Relaxed structures from a DFT study of Pt on Si's site near the interface of pseudomorphic Si0.75Ge0.25 on Si(001)

They can include metastable forms and reference structures, such as a clean host or a free molecule. Learned potentials proposed many of the starting structures, and made any amorphous part.

A periodic cell (Ge30PtSi209, net moment 2 μB), relaxed in HSE06:
240
Lattice="12.174 0 0 0 12.174 0 0 0 32.9198" pbc="T T T"
Si 7.912 0.597 0.684
Si 11.561 1.854 0.69
Si 3.035 3.03 0.709
Si 6.677 4.287 0.687
Ge 10.341 5.473 0.712
Si 1.827 6.682 0.706
Si 5.466 7.925 0.704
Ge 9.117 9.133 0.711
Ge 0.627 10.306 0.688
Si 4.268 11.563 0.714
Ge 0.013 0.025 2.086
Si 3.66 1.215 2.079
Ge 7.31 2.444 2.081
Si 10.969 3.632 2.104
Si 2.406 4.849 2.058
Si 6.107 6.111 2.053
Si 9.752 7.31 2.119
Si 1.231 8.477 2.107
Si 4.856 9.738 2.086
Si 8.47 10.979 2.086
Ge 4.249 5.499 3.437
Si 7.912 6.714 3.436
Si 1.866 0.612 3.467
Si 5.47 1.798 3.461
Si 9.165 3.031 3.477
Si 0.603 4.278 3.459
Si 11.582 7.895 3.476
Si 3.04 9.138 3.466
Si 6.669 10.356 3.461
Ge 10.305 11.571 3.498
Si 6.091 0.007 4.84
Si 3.613 7.323 4.841
Si 7.299 8.521 4.789
Si 10.977 9.712 4.829
Si 2.471 10.978 4.824
Si 9.722 1.249 4.897
Ge 1.212 2.438 4.87
Ge 4.872 3.629 4.878
Ge 8.536 4.883 4.854
Si 0.008 6.081 4.857
Si 7.889 0.648 6.225
Si 1.825 6.688 6.225
Ge 5.484 7.889 6.206
Ge 9.139 9.085 6.206
Ge 0.624 10.374 6.225
Si 4.264 11.623 6.202
Si 11.537 1.831 6.273
Si 3.032 3.055 6.287
Si 6.711 4.258 6.265
Si 10.388 5.47 6.253
Si 0.005 0.037 7.647
Si 3.66 1.233 7.622
Si 7.309 2.447 7.624
Si 10.964 3.657 7.641
Si 2.434 4.885 7.625
Si 6.087 6.058 7.627
Si 9.728 7.253 7.622
Si 1.214 8.504 7.584
Ge 4.888 9.794 7.602
Ge 8.548 10.986 7.619
Si 1.839 0.64 8.994
Si 5.48 1.866 8.981
Si 9.133 3.038 8.998
Si 0.62 4.276 9.003
Si 4.268 5.454 8.988
Si 7.911 6.654 8.978
Ge 11.56 7.924 9.007
Ge 3.011 9.152 9.004
Si 6.719 10.364 9.005
Si 10.385 11.589 9.033
Ge 6.123 0.04 10.378
Si 9.742 1.229 10.378
Si 1.262 2.466 10.362
Si 4.875 3.659 10.383
Si 8.497 4.85 10.356
Si 0.036 6.084 10.389
Ge 3.667 7.276 10.412
Ge 7.325 8.51 10.381
Si 10.961 9.772 10.417
Si 2.382 10.998 10.377
Ge 10.33 5.52 11.741
Si 7.958 0.643 11.79
Ge 11.603 1.821 11.759
Si 3.053 3.073 11.759
Si 6.699 4.264 11.751
Si 1.817 6.684 11.798
Si 5.509 7.88 11.799
Si 9.147 9.171 11.786
Si 0.615 10.354 11.773
Ge 4.228 11.589 11.766
Si 3.621 1.261 13.143
Si 7.333 2.467 13.131
Si 9.711 7.349 13.148
Si 1.249 8.537 13.128
Ge 10.976 3.689 13.204
Si 2.459 4.88 13.158
Si 6.116 6.068 13.156
Ge 4.887 9.72 13.187
Si 8.531 10.984 13.152
Si 0.017 12.148 13.166
Si 1.838 0.597 14.508
Ge 5.486 1.836 14.529
Si 9.101 3.091 14.547
Si 4.287 5.477 14.519
Si 7.921 6.71 14.531
Ge 11.567 7.966 14.522
Si 10.353 11.575 14.511
Si 0.674 4.298 14.561
Si 3.025 9.115 14.558
Si 6.74 10.364 14.555
Ge 9.718 1.232 15.913
Ge 1.237 2.429 15.927
Si 4.885 3.688 15.927
Si 8.529 4.905 15.919
Si 3.693 7.298 15.893
Si 7.335 8.531 15.905
Si 10.944 9.794 15.921
Si 2.432 10.962 15.889
Si 6.085 12.154 15.927
Ge 0.053 6.137 15.991
Si 7.879 0.597 17.306
Si 11.553 1.846 17.316
Si 3.09 3.048 17.303
Si 6.711 4.279 17.284
Si 10.34 5.489 17.314
Si 5.508 7.913 17.258
Si 9.143 9.139 17.284
Si 0.609 10.393 17.253
Si 4.247 11.548 17.268
Si 1.959 6.744 17.365
Si 12.157 0.004 18.647
Si 3.66 1.2 18.644
Si 7.297 2.44 18.647
Si 6.097 6.095 18.645
Pt 1.15 8.54 18.616
Si 4.844 9.712 18.621
Si 10.948 3.666 18.668
Si 2.461 4.861 18.673
Si 9.755 7.325 18.66
Si 8.5 10.945 18.652
Si 3.002 9.042 19.945
Si 1.818 0.598 19.994
Si 5.478 1.814 20.009
Si 9.122 3.037 20.016
Si 0.611 4.267 20.013
Si 4.285 5.461 20.022
Si 7.918 6.699 20.014
Si 6.669 10.327 20.005
Si 10.333 11.552 20.007
Si 11.567 7.919 20.059
Si 2.396 10.904 21.314
Si 9.726 1.204 21.368
Si 1.211 2.425 21.361
Si 4.874 3.633 21.377
Si 8.516 4.865 21.372
Si 12.163 6.077 21.387
Si 3.64 7.278 21.367
Si 7.288 8.513 21.373
Si 10.924 9.738 21.389
Si 6.075 12.155 21.362
Si 7.9 0.591 22.729
Si 11.556 1.815 22.724
Si 3.034 3.033 22.724
Si 6.694 4.249 22.735
Si 10.336 5.46 22.741
Si 1.817 6.682 22.735
Si 5.466 7.902 22.731
Si 9.102 9.125 22.747
Si 0.593 10.335 22.724
Si 4.234 11.53 22.695
Si 3.633 1.191 24.067
Si 7.297 2.418 24.089
Si 10.946 3.633 24.095
Si 2.427 4.856 24.091
Si 6.077 6.074 24.09
Si 9.728 7.293 24.091
Si 1.207 8.513 24.088
Si 4.854 9.729 24.082
Si 8.504 10.951 24.102
Si 12.166 12.164 24.085
Si 1.816 0.6 25.445
Si 5.462 1.805 25.433
Si 0.599 4.251 25.45
Si 4.251 5.466 25.448
Si 11.555 7.904 25.449
Si 3.032 9.123 25.447
Si 10.34 11.557 25.45
Si 9.12 3.024 25.454
Si 7.904 6.683 25.451
Si 6.676 10.34 25.452
Si 9.732 1.205 26.817
Si 1.212 2.427 26.809
Si 4.86 3.634 26.799
Si 8.511 4.854 26.809
Si 12.164 6.078 26.809
Si 3.643 7.296 26.803
Si 7.295 8.512 26.806
Si 10.949 9.731 26.809
Si 2.427 10.951 26.806
Si 6.071 12.165 26.81
Si 7.9 0.598 28.169
Si 11.561 1.821 28.172
Si 3.039 3.037 28.167
Si 6.682 4.244 28.165
Si 10.337 5.466 28.167
Si 1.819 6.691 28.166
Si 5.469 7.902 28.162
Si 9.121 9.125 28.167
Si 0.603 10.342 28.166
Si 4.248 11.56 28.172
Si 3.646 1.215 29.534
Si 7.293 2.423 29.532
Si 10.952 3.647 29.536
Si 2.432 4.867 29.525
Si 6.071 6.074 29.522
Si 9.727 7.294 29.522
Si 1.216 8.519 29.526
Si 4.866 9.728 29.52
Si 8.514 10.952 29.53
Si 0 12.169 29.528
Si 1.823 0.605 30.894
Si 5.469 1.822 30.901
Si 9.119 3.034 30.889
Si 0.612 4.26 30.889
Si 4.25 5.475 30.896
Si 7.895 6.69 30.878
Si 11.558 7.903 30.873
Si 3.049 9.12 30.887
Si 6.684 10.344 30.886
Si 10.346 11.569 30.882
Si 8.491 4.863 32.234
Si 0.017 6.095 32.242
Si 7.27 8.51 32.238
Si 10.95 9.731 32.216
Si 2.472 10.957 32.238
Si 9.74 1.215 32.257
Si 1.217 2.435 32.253
Si 4.853 3.65 32.262
Si 3.647 7.301 32.264
Si 6.083 12.167 32.257

A periodic cell (Ge30PtSi209, charge -1, net moment 1 μB), relaxed in HSE06:
240
Lattice="12.174 0 0 0 12.174 0 0 0 32.9198" pbc="T T T"
Si 7.914 0.597 0.683
Si 11.562 1.853 0.69
Si 3.037 3.029 0.709
Si 6.678 4.286 0.686
Ge 10.341 5.473 0.711
Si 1.828 6.682 0.705
Si 5.467 7.924 0.703
Ge 9.118 9.132 0.71
Ge 0.628 10.305 0.687
Si 4.269 11.563 0.713
Ge 0.013 0.025 2.087
Si 3.66 1.214 2.079
Ge 7.31 2.443 2.081
Si 10.968 3.632 2.104
Si 2.405 4.849 2.058
Si 6.107 6.11 2.052
Si 9.751 7.309 2.119
Si 1.231 8.477 2.108
Si 4.857 9.738 2.086
Si 8.47 10.979 2.086
Ge 4.248 5.5 3.438
Si 7.91 6.715 3.437
Si 1.865 0.613 3.468
Si 5.469 1.799 3.462
Si 9.163 3.033 3.478
Si 0.601 4.28 3.459
Si 11.581 7.897 3.477
Si 3.039 9.14 3.466
Si 6.668 10.357 3.462
Ge 10.303 11.572 3.499
Si 6.089 0.008 4.843
Si 3.612 7.325 4.843
Si 7.297 8.524 4.792
Si 10.975 9.713 4.832
Si 2.469 10.979 4.827
Si 9.719 1.25 4.899
Ge 1.208 2.44 4.87
Ge 4.869 3.63 4.88
Ge 8.533 4.885 4.856
Si 0.005 6.083 4.858
Si 7.885 0.651 6.23
Si 1.822 6.692 6.227
Ge 5.481 7.893 6.209
Ge 9.136 9.089 6.211
Ge 0.62 10.378 6.228
Si 4.261 11.626 6.205
Si 11.533 1.835 6.277
Si 3.026 3.06 6.287
Si 6.707 4.261 6.269
Si 10.384 5.474 6.256
Si 3.651 1.238 7.622
Si 7.302 2.45 7.628
Si 10.96 3.662 7.644
Si 2.429 4.89 7.627
Si 6.083 6.063 7.631
Si 9.723 7.256 7.628
Si 1.21 8.508 7.589
Ge 4.883 9.797 7.607
Ge 8.543 10.99 7.626
Si 0 0.041 7.652
Si 1.833 0.646 8.999
Si 5.467 1.873 8.981
Si 9.128 3.045 9.002
Si 0.615 4.283 9.006
Si 4.261 5.462 8.992
Si 7.904 6.659 8.986
Ge 11.556 7.929 9.013
Ge 3.005 9.158 9.011
Si 6.713 10.368 9.013
Si 10.381 11.595 9.041
Ge 6.103 0.046 10.377
Si 9.738 1.239 10.383
Si 1.256 2.474 10.365
Si 4.866 3.666 10.385
Si 8.493 4.855 10.365
Si 0.031 6.09 10.396
Ge 3.659 7.281 10.42
Ge 7.317 8.514 10.393
Si 10.954 9.778 10.425
Si 2.373 11.002 10.384
Si 7.937 0.656 11.778
Ge 11.599 1.834 11.768
Si 3.045 3.083 11.764
Si 6.69 4.271 11.755
Ge 10.326 5.528 11.752
Si 1.809 6.692 11.809
Si 5.496 7.888 11.813
Si 9.141 9.176 11.796
Si 0.607 10.359 11.784
Ge 4.216 11.591 11.778
Si 3.607 1.27 13.147
Si 7.323 2.473 13.135
Si 1.239 8.542 13.144
Si 8.5 11.001 13.134
Ge 10.979 3.703 13.22
Si 2.454 4.888 13.168
Si 6.108 6.072 13.164
Si 9.717 7.357 13.165
Ge 4.86 9.72 13.211
Si 0.007 12.159 13.169
Si 1.831 0.596 14.516
Ge 5.477 1.833 14.534
Si 9.091 3.103 14.549
Si 4.281 5.482 14.532
Si 7.916 6.717 14.533
Si 10.314 11.6 14.482
Si 0.672 4.327 14.587
Ge 11.565 7.981 14.553
Si 3.002 9.115 14.594
Si 6.727 10.368 14.557
Ge 9.705 1.245 15.912
Ge 1.23 2.437 15.928
Si 4.882 3.684 15.931
Si 8.531 4.917 15.924
Si 3.678 7.286 15.923
Si 7.328 8.535 15.907
Si 10.902 9.846 15.89
Si 2.376 10.961 15.918
Si 6.062 12.145 15.938
Ge 0.088 6.17 16.043
Si 7.867 0.598 17.305
Si 11.534 1.891 17.318
Si 3.097 3.016 17.308
Si 6.712 4.278 17.285
Si 10.338 5.524 17.317
Si 5.511 7.905 17.259
Si 9.136 9.154 17.276
Si 0.506 10.439 17.252
Si 4.225 11.512 17.277
Si 1.997 6.738 17.462
Pt 1.197 8.613 18.547
Si 12.128 0.056 18.627
Si 3.662 1.171 18.645
Si 7.297 2.439 18.648
Si 6.101 6.089 18.65
Si 4.847 9.685 18.638
Si 10.941 3.702 18.667
Si 2.486 4.817 18.679
Si 9.763 7.355 18.666
Si 8.501 10.952 18.653
Si 3.016 8.94 19.933
Si 1.81 0.571 19.984
Si 5.48 1.797 20.008
Si 9.125 3.041 20.013
Si 0.62 4.263 20.016
Si 4.301 5.436 20.033
Si 7.928 6.702 20.006
Si 11.633 7.956 19.979
Si 6.676 10.318 20.002
Si 10.336 11.56 20.003
Si 0 6.109 21.349
Si 2.401 10.849 21.274
Si 9.726 1.204 21.366
Si 1.215 2.407 21.353
Si 4.889 3.613 21.383
Si 8.525 4.869 21.369
Si 3.685 7.251 21.393
Si 7.299 8.508 21.375
Si 10.939 9.724 21.356
Si 6.079 12.141 21.362
Si 7.903 0.586 22.727
Si 11.562 1.808 22.719
Si 3.038 3.02 22.719
Si 6.709 4.241 22.736
Si 10.362 5.465 22.72
Si 1.827 6.672 22.723
Si 5.494 7.885 22.747
Si 9.123 9.121 22.73
Si 0.6 10.324 22.703
Si 4.224 11.509 22.672
Si 3.638 1.173 24.054
Si 7.307 2.411 24.09
Si 10.954 3.634 24.083
Si 2.43 4.847 24.083
Si 6.098 6.061 24.101
Si 9.74 7.288 24.08
Si 1.216 8.505 24.075
Si 4.861 9.721 24.075
Si 8.514 10.941 24.093
Si 0 12.151 24.072
Si 1.82 0.591 25.436
Si 5.464 1.796 25.425
Si 9.133 3.02 25.448
Si 0.606 4.243 25.445
Si 4.257 5.458 25.443
Si 11.566 7.898 25.44
Si 3.037 9.117 25.438
Si 6.683 10.335 25.443
Si 10.349 11.549 25.441
Si 7.924 6.674 25.452
Si 9.742 1.198 26.81
Si 1.217 2.419 26.803
Si 4.863 3.626 26.793
Si 8.524 4.846 26.809
Si 12.171 6.072 26.803
Si 3.648 7.29 26.797
Si 7.302 8.506 26.799
Si 10.956 9.724 26.803
Si 2.432 10.944 26.8
Si 6.078 12.159 26.804
Si 7.906 0.595 28.162
Si 11.568 1.815 28.169
Si 3.043 3.031 28.163
Si 6.688 4.239 28.159
Si 10.347 5.46 28.167
Si 1.825 6.686 28.161
Si 5.475 7.897 28.155
Si 9.127 9.121 28.162
Si 0.609 10.337 28.162
Si 4.253 11.555 28.167
Si 3.65 1.21 29.53
Si 7.298 2.419 29.527
Si 10.959 3.641 29.535
Si 2.436 4.862 29.521
Si 6.075 6.069 29.517
Si 9.731 7.29 29.518
Si 1.22 8.514 29.523
Si 4.87 9.723 29.515
Si 8.518 10.948 29.526
Si 0.005 12.163 29.525
Si 1.826 0.602 30.892
Si 5.473 1.819 30.897
Si 9.123 3.031 30.887
Si 0.617 4.257 30.888
Si 4.254 5.472 30.892
Si 7.898 6.687 30.874
Si 11.561 7.901 30.871
Si 3.052 9.117 30.883
Si 6.688 10.341 30.882
Si 10.349 11.566 30.88
Si 8.493 4.86 32.231
Si 0.019 6.092 32.24
Si 7.272 8.507 32.235
Si 10.952 9.729 32.215
Si 2.475 10.954 32.236
Si 9.742 1.212 32.255
Si 1.22 2.432 32.252
Si 4.856 3.648 32.26
Si 3.649 7.298 32.262
Si 6.086 12.164 32.254

A periodic cell (Ge30PtSi209, charge -1, net moment 3 μB), relaxed in HSE06:
240
Lattice="12.174 0 0 0 12.174 0 0 0 32.9198" pbc="T T T"
Si 7.914 0.599 0.683
Si 11.563 1.855 0.69
Si 3.037 3.031 0.708
Si 6.679 4.288 0.686
Ge 10.343 5.475 0.712
Si 1.83 6.684 0.706
Si 5.468 7.926 0.703
Ge 9.12 9.136 0.711
Ge 0.63 10.307 0.688
Si 4.27 11.565 0.712
Ge 0.013 0.026 2.086
Si 3.659 1.215 2.078
Ge 7.31 2.444 2.081
Si 10.969 3.632 2.104
Si 2.405 4.849 2.058
Si 6.106 6.11 2.052
Si 9.752 7.31 2.119
Si 1.231 8.477 2.107
Si 4.856 9.738 2.086
Si 8.47 10.98 2.086
Ge 4.248 5.497 3.437
Si 7.911 6.711 3.435
Si 1.865 0.61 3.467
Si 5.469 1.796 3.461
Si 9.164 3.029 3.477
Si 0.602 4.276 3.459
Si 11.582 7.893 3.476
Si 3.04 9.136 3.466
Si 6.669 10.354 3.46
Ge 10.305 11.569 3.498
Si 6.088 0.003 4.84
Si 3.61 7.32 4.842
Si 7.295 8.516 4.788
Si 10.974 9.708 4.829
Si 2.468 10.975 4.824
Si 9.719 1.245 4.897
Ge 1.209 2.435 4.871
Ge 4.868 3.625 4.879
Ge 8.533 4.879 4.855
Si 0.005 6.077 4.858
Si 7.886 0.642 6.225
Si 1.822 6.682 6.227
Ge 5.48 7.884 6.206
Ge 9.135 9.077 6.204
Ge 0.621 10.368 6.226
Si 4.261 11.617 6.202
Si 11.533 1.825 6.275
Si 3.029 3.05 6.289
Si 6.708 4.252 6.266
Si 10.384 5.464 6.255
Si 0 0.029 7.648
Si 3.655 1.225 7.622
Si 7.303 2.439 7.624
Si 10.959 3.65 7.643
Si 2.428 4.879 7.628
Si 6.08 6.052 7.628
Si 9.722 7.246 7.623
Si 1.208 8.497 7.587
Ge 4.881 9.787 7.604
Ge 8.54 10.975 7.616
Si 1.834 0.631 8.995
Si 5.475 1.856 8.982
Si 9.127 3.029 8.999
Si 0.614 4.267 9.006
Si 4.262 5.446 8.992
Si 7.903 6.646 8.979
Ge 11.554 7.915 9.01
Ge 3.005 9.144 9.008
Si 6.711 10.356 9.007
Si 10.376 11.573 9.028
Ge 6.113 0.029 10.382
Si 9.73 1.21 10.37
Si 1.254 2.454 10.364
Si 4.868 3.647 10.384
Si 8.488 4.841 10.357
Si 0.027 6.074 10.393
Ge 3.659 7.267 10.417
Ge 7.315 8.502 10.384
Si 10.952 9.762 10.42
Si 2.374 10.988 10.381
Ge 11.59 1.791 11.748
Ge 10.318 5.51 11.744
Si 7.949 0.63 11.791
Si 3.047 3.059 11.76
Si 6.691 4.255 11.755
Si 1.808 6.673 11.803
Si 5.5 7.872 11.805
Si 9.137 9.161 11.788
Si 0.607 10.34 11.778
Ge 4.219 11.577 11.773
Si 7.322 2.455 13.133
Si 1.238 8.524 13.136
Si 3.609 1.247 13.15
Ge 10.956 3.654 13.18
Si 2.45 4.863 13.157
Si 6.101 6.057 13.162
Si 9.701 7.341 13.154
Ge 4.873 9.708 13.198
Si 8.524 10.974 13.156
Si 0.01 12.131 13.171
Si 1.831 0.572 14.521
Ge 5.476 1.828 14.533
Si 9.091 3.076 14.546
Si 0.647 4.255 14.526
Si 4.269 5.478 14.529
Si 7.905 6.705 14.536
Ge 11.555 7.947 14.53
Si 10.347 11.554 14.519
Si 3.014 9.101 14.571
Si 6.731 10.356 14.56
Ge 9.719 1.221 15.916
Ge 1.231 2.415 15.924
Si 4.87 3.682 15.927
Si 8.515 4.894 15.917
Ge 0.035 6.071 15.943
Si 3.647 7.282 15.918
Si 7.313 8.523 15.917
Si 10.953 9.783 15.936
Si 2.417 10.94 15.912
Si 6.079 12.147 15.934
Si 7.878 0.593 17.31
Si 11.555 1.836 17.323
Si 3.079 3.045 17.308
Si 6.695 4.277 17.283
Si 10.328 5.481 17.301
Si 1.858 6.725 17.333
Si 5.474 7.918 17.27
Si 9.136 9.13 17.284
Si 0.611 10.342 17.294
Si 4.246 11.538 17.277
Si 3.663 1.2 18.643
Si 7.296 2.442 18.646
Si 2.438 4.872 18.65
Si 6.076 6.096 18.645
Si 0.006 12.167 18.644
Si 10.945 3.665 18.662
Si 9.742 7.313 18.659
Pt 1.222 8.538 18.65
Si 4.864 9.729 18.653
Si 8.524 10.949 18.656
Si 1.83 0.603 20.004
Si 5.477 1.825 20.011
Si 9.123 3.04 20.013
Si 0.608 4.273 20.009
Si 4.254 5.487 20.012
Si 7.904 6.7 20.003
Si 11.584 7.918 19.989
Si 3.031 9.131 19.998
Si 6.697 10.343 20.006
Si 10.358 11.556 20.007
Si 9.738 1.208 21.364
Si 1.217 2.436 21.357
Si 4.868 3.657 21.366
Si 8.517 4.874 21.366
Si 12.165 6.1 21.362
Si 3.653 7.321 21.365
Si 7.301 8.521 21.372
Si 10.955 9.722 21.361
Si 2.448 10.952 21.363
Si 6.089 12.17 21.368
Si 7.914 0.604 22.728
Si 11.566 1.824 22.721
Si 3.039 3.048 22.723
Si 6.695 4.261 22.728
Si 10.347 5.473 22.727
Si 1.824 6.702 22.716
Si 5.479 7.91 22.733
Si 9.127 9.133 22.73
Si 0.61 10.346 22.712
Si 4.261 11.575 22.732
Si 3.654 1.226 24.089
Si 7.305 2.432 24.086
Si 10.953 3.647 24.087
Si 2.431 4.877 24.079
Si 6.091 6.086 24.092
Si 9.738 7.302 24.084
Si 1.216 8.525 24.08
Si 4.87 9.742 24.084
Si 8.517 10.955 24.094
Si 0 12.169 24.078
Si 1.824 0.612 25.441
Si 5.478 1.83 25.448
Si 9.13 3.037 25.449
Si 0.608 4.263 25.442
Si 4.259 5.479 25.443
Si 7.918 6.691 25.45
Si 11.565 7.913 25.442
Si 3.041 9.134 25.441
Si 10.349 11.566 25.446
Si 6.69 10.349 25.451
Si 6.081 0.001 26.809
Si 9.738 1.215 26.812
Si 1.216 2.438 26.804
Si 4.87 3.655 26.806
Si 8.522 4.864 26.809
Si 12.172 6.088 26.805
Si 3.651 7.307 26.799
Si 7.306 8.52 26.806
Si 10.956 9.739 26.805
Si 2.434 10.96 26.802
Si 7.908 0.607 28.168
Si 11.567 1.83 28.169
Si 3.044 3.046 28.165
Si 6.693 4.259 28.169
Si 10.347 5.473 28.167
Si 1.827 6.699 28.162
Si 5.477 7.91 28.159
Si 9.13 9.132 28.167
Si 0.61 10.35 28.162
Si 4.255 11.568 28.169
Si 0.005 0.002 29.524
Si 3.65 1.222 29.531
Si 7.298 2.431 29.53
Si 10.957 3.653 29.536
Si 2.436 4.874 29.523
Si 6.078 6.085 29.525
Si 9.733 7.3 29.521
Si 1.221 8.525 29.523
Si 4.871 9.735 29.518
Si 8.52 10.958 29.529
Si 1.827 0.61 30.891
Si 5.473 1.827 30.899
Si 9.124 3.039 30.889
Si 0.617 4.265 30.888
Si 4.255 5.48 30.894
Si 7.902 6.697 30.88
Si 11.564 7.908 30.872
Si 3.054 9.125 30.884
Si 6.689 10.349 30.884
Si 10.351 11.574 30.881
Si 8.493 4.867 32.233
Si 0.02 6.098 32.241
Si 7.273 8.515 32.239
Si 10.953 9.735 32.215
Si 2.475 10.96 32.236
Si 9.742 1.218 32.256
Si 1.22 2.438 32.252
Si 4.855 3.654 32.261
Si 3.649 7.304 32.263
Si 6.086 12.17 32.255
